We ran r2SCAN on the (001) surface of CsF2 (I4/mmm) (10.7 Å film) and found that its near-Fermi-level density of states (DOS, window half-width ≈ 0.2 eV) is 0.897 states/eV per atom.
We ran LDA on the (11-20) surface plane of Cu2NiLa (R3m) (d_slab = 4.1 Å) and found that its near-Fermi-level density of states (DOS, window half-width ≈ 0.2 eV) is 0.626 states/eV per atom.
We ran r2SCAN on the (110) surface plane of PdFe4Hf5 (P4/mmm) (d_slab = 8.7 Å) and found that its near-Fermi-level density of states (DOS, window half-width ≈ 0.2 eV) is 0.778 states/eV per atom.
We ran r2SCAN on the (010) surface plane of Pd2AsTe (P2_1/c) (d_slab = 9.7 Å) and found that its near-Fermi-level density of states (DOS, window half-width ≈ 0.2 eV) is 0.545 states/eV per atom.
When MnHfSb2 (P-3m1) is calculated with HSE06, the near-Fermi-level density of states (DOS, window half-width ≈ 0.2 eV) is 0.298 states/eV per atom, the spin polarization near the Fermi level is -3.29 % and the maximum site-projected spin moment is 4.115 μ_B.
We ran MGGAC on a 2D sheet of Nb2CSe2 (R-3m) (2L) and found that its near-Fermi-level density of states (DOS, window half-width ≈ 0.2 eV) is 0.235 states/eV per atom.
We ran PBEsol on the (101) surface plane of AlMo4Nb5 (P4/mmm) (d_slab = 9.5 Å) and found that its near-Fermi-level density of states (DOS, window half-width ≈ 0.2 eV) is 1.006 states/eV per atom.
We ran MS-PBEl on TiPd (P21/m) and found that its near-Fermi-level density of states (DOS, window half-width ≈ 0.2 eV) is 1.006 states/eV per atom and its mean magnitude of the group velocity on the Fermi surface is 3.023 10⁵ m/s.